Simulation summary

r²SCAN run on 3C-silicon carbide, point defect Va_C^{×}, at the C-rich extreme finished: change of net moment = 0.0 μB
DD-RSH-CAM run on cubic dysprosium oxide, point defect Mo_i (remark: further charges may be stable; 4f levels left out) finished: transition level above valence band (+6/+5) = 1.31 eV, transition level below conduction band (+6/+5) = 5.60 eV, transition level above valence band (+5/+4) = 2.11 eV, transition level below conduction band (+5/+4) = 4.80 eV, transition level above valence band (+4/+3) = 2.22 eV, transition level below conduction band (+4/+3) = 4.69 eV
r2SCAN with HSE06 band edges run on CaCN2 (calcium cyanamide) (R-3m, rhombohedral), point defect Y_Ca (remark: further charges may be stable) finished: transition level above valence band (+1/-1) = 4.00 eV, transition level below conduction band (+1/-1) = 0.82 eV
r2SCAN+U run on BaMnP2O7 (P21/c), (010) surface, ending in P over O finished: moment within spheres of topmost atoms (Mn) = 4.14 μB
r2SCAN+rVV10 run on C2H4NaO6P (P2/c) finished: layer electron affinity = 0.96 eV, layer thickness between outermost nuclei = 7.83 Å, layer strain when freed = 0.0 %, layer spacing in the crystal = 7.17 Å, shortest contact between layers = 1.54 Å
r2SCAN with HSE06 band edges run on CsSb(PO4)2 (P-3), O vacancy, site 2d at 1/3 2/3 0.15 (remark: further charges may be stable) finished: zero phonon line (electron capture at charge +1) = 3.00 eV, relaxation energy (electron capture at charge +1) = 1.38 eV, mean phonon energy (electron capture at charge +1) = 71 meV, lower bound on the Huang Rhys factor (electron capture at charge +1) = 19.4, classical barrier to nonradiative capture (electron capture at charge +1) = 0.48 eV, emission peak if radiative (electron capture at charge +1) = 1.62 eV
r2SCAN+U run on MnNa2GeO4 (Pc, monoclinic), (010) face, terminated by NaMnO over O, O and Ge finished: outer atoms move out from slab middle (Mn) = -0.36 Å, outer atoms move out from slab middle (Na) = 0.03 Å, outer atoms move out from slab middle (O) = -0.09 Å
r²SCAN run on Li2PdSb (F-43m), (110) surface, ending in Li2PdSb over Li2PdSb finished: tensile surface stress averaged over directions = -0.1 N/m
r2SCAN+U run on γ-cobalt metavanadate (P-1, triclinic), (010) face, terminated by 3 O over V, from the bulk band edges finished: ionization potential = 7.49 eV
r²SCAN run on CoFe3 (Immm, orthorhombic), (001) face, terminated by FeCo over 2 Fe and, on the other side, terminated by 2 Fe over FeCo finished: mean surface energy = 2.66 J/m², mean tensile surface stress averaged over directions = 1.9 N/m
r2SCAN with HSE06 band edges run on Ta2Pd3Se8 (Pbam), Er on Pd's site, site 4g at 0.14 0.28 0, in the growth that favours it most finished: formation energy with Fermi level at valence band top (charge +1) = 1.02 eV, formation energy with Fermi level at valence band top (charge 0) = 1.85 eV
r2SCAN+rVV10 with HSE06 band edges run on Ba2Sr3As4 (P21/c), Sr vacancy, site 2a at 0 0 0, in the growth that favours it most (remark: further charges may be stable) finished: formation energy with Fermi level at valence band top (charge -2) = 2.10 eV
r2SCAN+rVV10 run on Mg(NO3)2·2H2O (P21/c, monoclinic) finished: exfoliation energy = 23.4 meV/Å², exfoliation energy = 39 meV/atom, exfoliation energy without relaxing the layer = 52.1 meV/Å², layer ionisation energy = 7.35 eV
r2SCAN+rVV10 with HSE06 band edges run on BaLiAs (P-6m2, hexagonal), point defect Va_As (remark: further charges may be stable) finished: unpaired electrons (charge +2) = 1, unpaired electrons (charge +1) = 0.00
RPA+ on r2SCAN's orbitals run on InP, Se migration by the vacancy mechanism, zinc-blende, on P's site, paired with a vacancy of P, charge 0 (remark: r2SCAN's gap at that k-point is only 0.40 eV in one structure, and the RPA is unsure at small gaps; this method missed its lab check) finished: migration barrier (in all three dimensions) = 2.23 eV
r²SCAN run on Ga2Pd2MgSc (P-3m1, trigonal), (10-11) face, terminated by Mg over Pd finished: work function = 3.88 eV
r²SCAN run on ZnCu2SiTe2Se2 (Fmm2, orthorhombic), (111) face, terminated by a half layer of Zn over Se, from the bulk band edges finished: electron affinity = 4.67 eV
r2SCAN+rVV10 with HSE06 band edges run on LaKTe2 (R-3m, rhombohedral), point defect Va_La (remark: further charges may be stable) finished: zero phonon line (electron capture at charge -2) = 0.97 eV, relaxation energy (electron capture at charge -2) = 0.35 eV, mean phonon energy (electron capture at charge -2) = 15 meV, lower bound on the Huang Rhys factor (electron capture at charge -2) = 24.0, classical barrier to nonradiative capture (electron capture at charge -2) = 0.27 eV, emission peak if radiative (electron capture at charge -2) = 0.62 eV
r²SCAN run on La2C3 (I-43d), (110) surface, ending in C over La finished: work function = 2.73 eV
r2SCAN with HSE06 band edges run on TiAs2O7 (titanium pyroarsenate) (C2/c, monoclinic), point defect Al_Ti (remark: further charges may be stable) finished: unpaired electrons (charge 0) = 1, unpaired electrons (charge -1) = 0.00
r²SCAN run on Sc2W3O12 (scandium tungstate) (Pbcn, orthorhombic), (100) face, terminated by O over O and WO, from the bulk band edges finished: electron affinity = 4.06 eV
r2SCAN+U run on NiBa2TeO6 (R-3m, rhombohedral), (01-12) face, terminated by Ba over O finished: surface energy = 0.83 J/m2
r2SCAN+rVV10 run on CrGeSe3 (P21/m, monoclinic) finished: formation energy = -0.53 eV/atom
r²SCAN run on Ba4Zn3Al (Pmm2), (011) surface, ending in half a plane of Ba over 2 Zn finished: work function = 2.37 eV